DFT results

formula  space group  case  theory  remark  E(α = 1 μm⁻¹) [eV]
KGeSiH  P3m1  -  r2SCAN with independent particles and r2SCAN's gap, where absorption reaches 1 per μm  by direct transitions alone, 0.14 eV above the indirect gap  1.42
Mg₂WTe₂Cl₄  P3m1  -  r2SCAN+rVV10 with independent particles and HSE06's gap, where absorption reaches 1 per μm  -  1.33
Rb₂Pt₃S₄  Fmmm  -  r2SCAN+rVV10 with independent particles and HSE06's gap, where absorption reaches 1 per μm  by direct transitions alone, 0.20 eV above the indirect gap  2.57
InGa₃Se₄  R3m  -  r2SCAN+rVV10 with independent particles and HSE06's gap, where absorption reaches 1 per μm  -  1.76
KSr₃SnSb  Pmc2₁  gap: G0W0, wavelength: 1064, thickness: 500  r2SCAN+rVV10 with independent particles and G0W0's gap, where absorption reaches 1 per μm  -  0.73
Ac₂CdO₄  I4/mmm  -  r2SCAN with independent particles and HSE06's gap, where absorption reaches 1 per μm  by direct transitions alone, 1.96 eV above the indirect gap  3.14
CsCu₃O₂  P3̄m1  -  r2SCAN with independent particles and HSE06's gap, where absorption reaches 1 per μm  by direct transitions alone, 0.15 eV above the indirect gap  2.94
K₂NiCl₆  Fm3̄m  -  r2SCAN+rVV10 with independent particles and r2SCAN+rVV10's gap, where absorption reaches 1 per μm  by direct transitions alone, 0.71 eV above the indirect gap  1.28
MgTa₂S₄  Imm2  -  r2SCAN with independent particles and r2SCAN's gap, where absorption reaches 1 per μm  by direct transitions alone, 1.30 eV above the indirect gap  1.59
KSr₂Ca₂Ta₃S₁₂  I4̄2d  -  r2SCAN with independent particles and HSE06's gap, where absorption reaches 1 per μm  by direct transitions alone, 0.05 eV above the indirect gap  3.40
Rb₂AgP  Cmcm  -  r2SCAN+rVV10 with independent particles and r2SCAN+rVV10's gap, where absorption reaches 1 per μm  -  1.76
AlSF  P-6m2  gap: HSE06, wavelength: 589, thickness: 500  PBE with independent particles and HSE06's gap, where absorption reaches 1 per μm  -  4.60
Hg₄SbCl₅  P1  -  r2SCAN+rVV10 with independent particles and HSE06's gap, where absorption reaches 1 per μm  by direct transitions alone, 0.04 eV above the indirect gap  1.72
CuGaGeTe₄  I4̄  -  r2SCAN+rVV10 with independent particles and HSE06's gap, where absorption reaches 1 per μm  by direct transitions alone, 0.47 eV above the indirect gap  1.26
Rb₂OTe  P321  -  r2SCAN with independent particles and HSE06's gap, where absorption reaches 1 per μm  by direct transitions alone, 0.06 eV above the indirect gap  3.23
WSi₂P₄  R3m  -  r2SCAN+rVV10 with independent particles and HSE06's gap, where absorption reaches 1 per μm  -  0.78
CsNbS₂  P6₃/mmc  -  r2SCAN+rVV10 with independent particles and HSE06's gap, where absorption reaches 1 per μm  by direct transitions alone, 0.71 eV above the indirect gap  1.30
KCuO2  Cmcm  -  r2SCAN with independent particles and HSE06's gap, where absorption reaches 1 per μm  by direct transitions alone, 0.56 eV above the indirect gap  3.54
germanium telluride (GeTe)  I4mm  -  r2SCAN with independent particles and optB86b-vdW's gap, where absorption reaches 1 per μm  by direct transitions alone, 0.19 eV above the indirect gap  0.62
Sn3O4  Aea2  -  r2SCAN with independent particles and HSE06's gap, where absorption reaches 1 per μm  0.82 eV above the gap  3.15
K₂NaGaP₂  Ibam  -  r2SCAN+rVV10 with independent particles and r2SCAN+rVV10's gap, where absorption reaches 1 per μm  by direct transitions alone, 0.25 eV above the indirect gap  2.07
NaAs  P21/c  gap: G0W0, wavelength: 589, thickness: 100  r2SCAN with independent particles and G0W0's gap, where absorption reaches 1 per μm  by direct transitions alone, 0.06 eV above the indirect gap  1.48
KBaAs  F4̄3m  gap: HSE06, wavelength: 589, thickness: 500  r2SCAN+rVV10 with independent particles and HSE06's gap, where absorption reaches 1 per μm  by direct transitions alone, 0.45 eV above the indirect gap  2.03
RbInClF₃  Cmcm  -  r2SCAN with independent particles and HSE06's gap, where absorption reaches 1 per μm  0.42 eV above the gap  5.75